| Compound | Symmetry | Method | Density [g/cm³] |
|---|---|---|---|
| Ga3 La2 Mg1 | Fmmm, orthorhombic | r²SCAN | 5.68 |